Computed values

Compound & System & Theory & Remark & Result \\
\hline
pair of neutral O and Cu atoms in vacuum & lowest-energy electronic solution found, vs. two non-interacting atoms & scalar-relativistic ωB97M-V & not checked against measurements & interaction energy (0.4 Å apart) 902.9 eV; interaction energy (0.45 Å apart) 626.0 eV; interaction energy (0.5 Å apart) 442.0 eV; interaction energy (0.6 Å apart) 233.8 eV; interaction energy (0.7 Å apart) 131.9 eV; interaction energy (0.8 Å apart) 77.11 eV \\
pair of neutral Ge and Pd atoms in vacuum & lowest-energy electronic solution found, vs. two non-interacting atoms & scalar-relativistic Hartree-Fock & not checked against measurements & interaction energy (0.3 Å apart) 9166.4 eV; interaction energy (0.35 Å apart) 6118.2 eV; interaction energy (0.4 Å apart) 4271.9 eV; interaction energy (0.45 Å apart) 3091.0 eV; interaction energy (0.5 Å apart) 2202.7 eV; interaction energy (0.6 Å apart) 1167.8 eV \\
pair of neutral Ar and Fe atoms in vacuum & lowest-energy electronic solution found, vs. two non-interacting atoms & scalar-relativistic Hartree-Fock & not checked against measurements & interaction energy (0.5 Å apart) 913.7 eV; interaction energy (0.6 Å apart) 528.9 eV; interaction energy (0.7 Å apart) 296.3 eV; interaction energy (0.8 Å apart) 173.8 eV; interaction energy (0.9 Å apart) 111.1 eV; interaction energy (1 Å apart) 75.58 eV \\
pair of neutral P and Hg atoms in vacuum & lowest-energy electronic solution found, vs. two non-interacting atoms & scalar-relativistic ωB97M-V & not checked against measurements & interaction energy (0.25 Å apart) 11085.7 eV; interaction energy (0.3 Å apart) 7105.2 eV; interaction energy (0.35 Å apart) 4787.7 eV; interaction energy (0.4 Å apart) 3335.2 eV; interaction energy (0.45 Å apart) 2371.1 eV; interaction energy (0.5 Å apart) 1720.5 eV \\
pair of neutral Si and Pd atoms in vacuum & lowest-energy electronic solution found, vs. two non-interacting atoms & scalar-relativistic ωB97M-V & not checked against measurements & interaction energy (1.1 Å apart) 59.71 eV; interaction energy (1.2 Å apart) 35.94 eV; interaction energy (1.3 Å apart) 21.35 eV; interaction energy (1.4 Å apart) 12.04 eV; interaction energy (1.5 Å apart) 6.115 eV; interaction energy (1.6 Å apart) 2.358 eV \\
pair of neutral C and Cd atoms in vacuum & lowest-energy electronic solution found, vs. two non-interacting atoms & scalar-relativistic PBE0 & not checked against measurements & interaction energy (1.6 Å apart) 1.982 eV; interaction energy (1.8 Å apart) -0.158 eV; interaction energy (2 Å apart) -0.915 eV \\
an isolated pair of neutral C and Ga atoms & lowest electronic state found, relative to the separate atoms & scalar-relativistic PBE0 & not checked against measurements & interaction energy (1.5 Å apart) -0.125 eV; interaction energy (1.6 Å apart) -1.625 eV \\
pair of neutral Ge and Rb atoms in vacuum & lowest-energy electronic solution found, vs. two non-interacting atoms & scalar-relativistic Hartree-Fock & not checked against measurements & interaction energy (2.2 Å apart) 2.878 eV; interaction energy (2.4 Å apart) 1.063 eV; interaction energy (2.6 Å apart) -0.033 eV \\
an isolated pair of neutral Ca and Nb atoms & lowest electronic state found, relative to the separate atoms & scalar-relativistic MP2 & not checked against measurements; less sure, as one determinant describes the pair poorly & interaction energy (2 Å apart) 1.938 eV; interaction energy (2.2 Å apart) 0.712 eV; interaction energy (2.4 Å apart) 0.000 eV \\
isolated neutral Cs–Cs diatomic system & lowest-energy electronic solution found, vs. two non-interacting atoms & scalar-relativistic MP2 & not checked against measurements & interaction energy (0.9 Å apart) 549.7 eV; interaction energy (1 Å apart) 370.0 eV; interaction energy (1.1 Å apart) 258.1 eV; interaction energy (1.2 Å apart) 185.4 eV; interaction energy (1.3 Å apart) 135.8 eV; interaction energy (1.4 Å apart) 100.7 eV \\
an isolated pair of neutral Li and B atoms & lowest electronic state found, relative to the separate atoms & scalar-relativistic r2SCAN & not checked against measurements & interaction energy (0.25 Å apart) 305.7 eV; interaction energy (0.3 Å apart) 211.3 eV; interaction energy (0.35 Å apart) 149.3 eV; interaction energy (0.4 Å apart) 107.6 eV; interaction energy (0.45 Å apart) 79.08 eV; interaction energy (0.5 Å apart) 59.24 eV \\
pair of neutral Fe and Hf atoms in vacuum & lowest-energy electronic solution found, vs. two non-interacting atoms & scalar-relativistic r2SCAN & not checked against measurements; lacks spin-orbit coupling, which matters here & interaction energy (1.6 Å apart) -0.011 eV; interaction energy (1.8 Å apart) -2.194 eV \\
pair of neutral Li and F atoms in vacuum & lowest-energy electronic solution found, vs. two non-interacting atoms & scalar-relativistic PBE0 & not checked against measurements & interaction energy (0.05 Å apart) 5698.7 eV; interaction energy (0.07 Å apart) 3667.3 eV; interaction energy (0.1 Å apart) 2223.0 eV; interaction energy (0.125 Å apart) 1583.0 eV; interaction energy (0.15 Å apart) 1172.7 eV; interaction energy (0.2 Å apart) 690.7 eV \\
pair of neutral Si and In atoms in vacuum & lowest-energy electronic solution found, vs. two non-interacting atoms & scalar-relativistic ωB97M-V & not checked against measurements & interaction energy (2 Å apart) 0.223 eV; interaction energy (2.2 Å apart) -1.326 eV \\
pair of neutral Zn and Ga atoms in vacuum & lowest-energy electronic solution found, vs. two non-interacting atoms & scalar-relativistic r2SCAN & not checked against measurements & interaction energy (0.6 Å apart) 807.4 eV; interaction energy (0.7 Å apart) 468.6 eV; interaction energy (0.8 Å apart) 281.0 eV; interaction energy (0.9 Å apart) 170.4 eV; interaction energy (1 Å apart) 101.2 eV; interaction energy (1.1 Å apart) 61.64 eV \\
an isolated pair of neutral Rb and Hf atoms & lowest electronic state found, relative to the separate atoms & scalar-relativistic r2SCAN & not checked against measurements; lacks spin-orbit coupling, which matters here & interaction energy (1.1 Å apart) 145.1 eV; interaction energy (1.2 Å apart) 96.27 eV; interaction energy (1.3 Å apart) 65.16 eV; interaction energy (1.4 Å apart) 44.49 eV; interaction energy (1.5 Å apart) 30.72 eV; interaction energy (1.6 Å apart) 21.16 eV \\
an isolated pair of neutral Kr atoms & lowest electronic state found, relative to the separate atoms & scalar-relativistic ωB97M-V & the same calculation in r2SCAN missed its lab check on noble gases' repulsion below 80 eV & interaction energy (0.7 Å apart) 661.2 eV; interaction energy (0.8 Å apart) 412.1 eV; interaction energy (0.9 Å apart) 272.4 eV; interaction energy (1 Å apart) 186.4 eV; interaction energy (1.1 Å apart) 129.6 eV; interaction energy (1.2 Å apart) 90.96 eV \\
an isolated pair of neutral He and Tc atoms & lowest electronic state found, relative to the separate atoms & scalar-relativistic LDA & not checked against measurements & interaction energy (0.3 Å apart) 774.1 eV; interaction energy (0.35 Å apart) 547.4 eV; interaction energy (0.4 Å apart) 391.8 eV; interaction energy (0.45 Å apart) 283.6 eV; interaction energy (0.5 Å apart) 207.9 eV; interaction energy (0.6 Å apart) 116.3 eV \\
an isolated pair of neutral Sc and In atoms & lowest electronic state found, relative to the separate atoms & scalar-relativistic LDA & not checked against measurements & interaction energy (0.3 Å apart) 6910.1 eV; interaction energy (0.35 Å apart) 4651.3 eV; interaction energy (0.4 Å apart) 3259.2 eV; interaction energy (0.45 Å apart) 2356.8 eV; interaction energy (0.5 Å apart) 1753.6 eV; interaction energy (0.6 Å apart) 1006.2 eV \\
pair of neutral Pd and Cs atoms in vacuum & lowest-energy electronic solution found, vs. two non-interacting atoms & scalar-relativistic MP2 & not checked against measurements & interaction energy (2 Å apart) 0.631 eV; interaction energy (2.2 Å apart) -0.983 eV; interaction energy (2.4 Å apart) -1.390 eV \\
an isolated pair of neutral Na and Re atoms & lowest electronic state found, relative to the separate atoms & scalar-relativistic MP2 & not checked against measurements; lacks spin-orbit coupling, which matters here; less sure, as one determinant describes the pair poorly & interaction energy (2.2 Å apart) 1.633 eV; interaction energy (2.4 Å apart) 0.790 eV \\
pair of neutral He and In atoms in vacuum & lowest-energy electronic solution found, vs. two non-interacting atoms & scalar-relativistic CCSD(T) & not checked against measurements & interaction energy (2.2 Å apart) 0.359 eV; interaction energy (2.4 Å apart) 0.186 eV; interaction energy (2.6 Å apart) 0.092 eV; interaction energy (2.8 Å apart) 0.041 eV \\
an isolated pair of neutral Mg and P atoms & lowest electronic state found, relative to the separate atoms & scalar-relativistic MP2 & not checked against measurements; less sure, as one determinant describes the pair poorly & interaction energy (2 Å apart) 0.855 eV; interaction energy (2.2 Å apart) -0.106 eV \\
pair of neutral Li and Ca atoms in vacuum & lowest-energy electronic solution found, vs. two non-interacting atoms & scalar-relativistic Hartree-Fock & not checked against measurements & interaction energy (0.3 Å apart) 676.4 eV; interaction energy (0.35 Å apart) 474.4 eV; interaction energy (0.4 Å apart) 341.7 eV; interaction energy (0.45 Å apart) 253.1 eV; interaction energy (0.5 Å apart) 192.9 eV; interaction energy (0.6 Å apart) 121.5 eV \\
pair of neutral Al and Co atoms in vacuum & lowest-energy electronic solution found, vs. two non-interacting atoms & scalar-relativistic PBE0 & not checked against measurements & interaction energy (1 Å apart) 53.31 eV; interaction energy (1.1 Å apart) 32.79 eV; interaction energy (1.2 Å apart) 20.73 eV; interaction energy (1.3 Å apart) 13.23 eV; interaction energy (1.4 Å apart) 8.040 eV; interaction energy (1.5 Å apart) 4.647 eV \\
pair of neutral Al and Xe atoms in vacuum & lowest-energy electronic solution found, vs. two non-interacting atoms & scalar-relativistic Hartree-Fock & not checked against measurements & interaction energy (0.6 Å apart) 798.6 eV; interaction energy (0.7 Å apart) 493.6 eV; interaction energy (0.8 Å apart) 308.8 eV; interaction energy (0.9 Å apart) 200.7 eV; interaction energy (1 Å apart) 136.7 eV; interaction energy (1.1 Å apart) 96.82 eV \\
pair of neutral Mg and V atoms in vacuum & lowest-energy electronic solution found, vs. two non-interacting atoms & scalar-relativistic ωB97M-V & not checked against measurements & interaction energy (1.6 Å apart) 6.724 eV; interaction energy (1.8 Å apart) 3.558 eV; interaction energy (2 Å apart) 1.730 eV; interaction energy (2.2 Å apart) 0.664 eV; interaction energy (2.4 Å apart) 0.125 eV; interaction energy (2.6 Å apart) -0.109 eV \\
pair of neutral Cr and Fe atoms in vacuum & lowest-energy electronic solution found, vs. two non-interacting atoms & scalar-relativistic r2SCAN & not checked against measurements & interaction energy (0.5 Å apart) 1073.9 eV; interaction energy (0.6 Å apart) 536.6 eV; interaction energy (0.7 Å apart) 284.9 eV; interaction energy (0.8 Å apart) 160.1 eV; interaction energy (0.9 Å apart) 91.93 eV; interaction energy (1 Å apart) 52.25 eV \\
pair of neutral Fe and Bi atoms in vacuum & lowest-energy electronic solution found, vs. two non-interacting atoms & scalar-relativistic Hartree-Fock & not checked against measurements & interaction energy (0.8 Å apart) 495.7 eV; interaction energy (0.9 Å apart) 313.8 eV \\
pair of neutral Se and Xe atoms in vacuum & lowest-energy electronic solution found, vs. two non-interacting atoms & scalar-relativistic ωB97M-V & not checked against measurements & interaction energy (0.3 Å apart) 10737.5 eV; interaction energy (0.35 Å apart) 7315.2 eV; interaction energy (0.4 Å apart) 5091.4 eV; interaction energy (0.45 Å apart) 3592.9 eV; interaction energy (0.5 Å apart) 2624.5 eV; interaction energy (0.6 Å apart) 1507.4 eV \\
an isolated pair of neutral Be and Ir atoms & lowest electronic state found, relative to the separate atoms & scalar-relativistic MP2 & not checked against measurements & interaction energy (0.15 Å apart) 8962.5 eV; interaction energy (0.2 Å apart) 4937.2 eV; interaction energy (0.25 Å apart) 3012.7 eV; interaction energy (0.3 Å apart) 1973.8 eV; interaction energy (0.35 Å apart) 1344.5 eV; interaction energy (0.4 Å apart) 937.3 eV \\
an isolated pair of neutral Kr and Sb atoms & lowest electronic state found, relative to the separate atoms & scalar-relativistic CCSD(T) & not checked against measurements & interaction energy (0.9 Å apart) 354.7 eV; interaction energy (1 Å apart) 229.2 eV; interaction energy (1.1 Å apart) 153.5 eV; interaction energy (1.2 Å apart) 105.5 eV; interaction energy (1.3 Å apart) 73.45 eV; interaction energy (1.4 Å apart) 51.41 eV \\